Calculated properties

monoclinic La3Pt7Ga4 (C2/m) by r2SCAN -> electrons per atom (filled shells, La 5d) 2.1, band centre from the Fermi level (filled shells, La 5d) -3.33 eV, electrons per atom (filled shells, La 4f) 0.2, band centre from the Fermi level (filled shells, La 4f) -2.38 eV, electrons per atom (filled shells, Pt 5d) 9.0, band centre from the Fermi level (filled shells, Pt 5d) -3.40 eV
tetragonal Sr2MnZn3Ge4 (P-4m2) by r2SCAN -> mean Bader charge (Sr) 1.39 e, mean Bader charge (Mn) 0.58 e, mean Bader charge (Zn) 0.04 e, mean Bader charge (Ge) -0.87 e
monoclinic Y2MgIr2 (C2/c) by r2SCAN -> interband ε2 (0.5 eV) 50, interband ε2 (0.75 eV) 34, interband ε2 (1 eV) 27, interband ε2 (1.25 eV) 25, interband ε2 (1.5 eV) 23, interband ε2 (2 eV) 19
ScHf2Pt3 (Pmmn) by r2SCAN -> plasma frequency 4.37 eV, rms Fermi velocity 5.10 ×10⁵ m/s, resistivity times mean free path 14.2 ×10⁻¹⁶ Ω m², lowest plasma frequency 3.43 eV, highest plasma frequency 5.30 eV, resistivity times mean free path along best axis 9.52 ×10⁻¹⁶ Ω m²
tetragonal K2NiF4 (I4/mmm) by r2SCAN+U -> largest spin moment within a sphere 1.73 μB; vs measured: ordered moment = 2 μB (K2NiF4 type, for Ni)
Mn3GaC2 (P63/mmc) by r2SCAN -> permittivity at 633 nm (ε1) 7.5, permittivity at 633 nm (ε2) 26
tetragonal Ba2In3Ga4Al (P-4m2) by r2SCAN -> mean Bader charge (Ba) 1.23 e, mean Bader charge (In) -0.21 e, mean Bader charge (Ga) -0.56 e, mean Bader charge (Al) 0.42 e
tetragonal LiTl2MnF6 (I4/mmm) by r2SCAN+U -> electron effective mass 6.50 electron masses
tetragonal Sc2MgPd2 (P4/mbm) by r2SCAN -> field gradient Vzz (Sc) 2.07 ×10²¹ V/m², field gradient's asymmetry (Sc) 0.06, quadrupole coupling size (Sc) 11.0 MHz, highest NQR line (Sc) 2.35 MHz, field gradient Vzz (Mg) 1.74 ×10²¹ V/m², field gradient's asymmetry (Mg) 0.00
cubic V6SnSi (Pm-3) by r2SCAN + spin-orbit coupling -> spin magnetisation 0.15 T
cubic ScAgAuIn (F-43m) by r2SCAN -> elastic constant (C11) 117 GPa, elastic constant (C12) 102 GPa, elastic constant (C44) 63.1 GPa
tetragonal Zr2VAlN (P4/mmm) by r2SCAN -> mean interband ε2 from 800 to 2500 nm 26
tetragonal LaTi2Ga4 (I4/mmm) by r2SCAN -> log moment slope with log volume 0.76, hydrostatic bulk modulus 90.5 GPa
orthorhombic NiIn2 (Fddd) by r2SCAN -> mean Bader basin volume (Ni) 14.5 Å³, mean Bader basin volume (In) 20.1 Å³
hexagonal V4CoGaC2 (P-6m2) by r2SCAN -> states at the Fermi level 0.44 per eV per atom
tetragonal Sr2MgRh4Ge3 (P-4m2) by r2SCAN -> nearest neighbours (Rh–Ge) 2.48 Å, nearest neighbours (Mg–Rh) 2.57 Å, nearest neighbours (Sr–Rh) 3.24 Å